{"compound": "CdMg2Se4Sn", "space_group": "C2/m", "method": "DFT-PBEsol", "arithmetic mean of the Voigt and Reuss shear moduli [GPa]": 33.40, "Young's modulus E in the Hill approximation [GPa]": 85.26, "ν_VRH": 0.276, "polycrystalline longitudinal sound velocity [km/s]": 4.428, "S-wave velocity of the polycrystalline material [km/s]": 2.461}
{"compound": "K4Pt2Te3Se", "space_group": "Cm", "system": "+0.8% biaxial strain in the (100) plane", "method": "DFT-PBEsol", "hole eff. mass (directional harmonic avg.) [mₑ]": 1.437, "strain energy [meV per atom]": 0.734, "mean in-plane normal stress in the tension-positive convention [GPa]": 0.497}
{"compound": "MgNi2Te3", "space_group": "P6322", "system": "(0001) biaxial strain, ε = +1.6%", "method": "PET-OMat-S (machine-learned potential)", "strain energy [meV per atom]": 3.446, "mean in-plane normal stress in the tension-positive convention [GPa]": 1.639}
{"compound": "Ag2AlBaMg", "space_group": "I-4m2", "system": "under uniaxial strain of -1% in the [110] direction", "method": "DFT-r2SCAN", "mean atomic volume [Å³/atom]": 24.9}
{"compound": "Ni3W", "space_group": "P63/mmc", "system": "(11-20) biaxial strain, ε = +1.2%", "method": "DFT-PBEsol", "computed VBM–CBM gap [eV]": 0.00}
{"compound": "Sc4As3S", "space_group": "Cmmm", "method": "BEEF-vdW", "near-Fermi-level density of states (DOS, window half-width ≈ 0.2 eV) [states/eV per atom]": 0.258}
{"compound": "In4B3P6Sb", "space_group": "R3m", "method": "r2SCAN+rVV10", "heat of formation [eV atom⁻¹]": 0.06}
{"compound": "CoMn4Nb", "space_group": "F-43m", "method": "PET-OMat-S (machine-learned potential)", "heat of formation [eV atom⁻¹]": -0.01}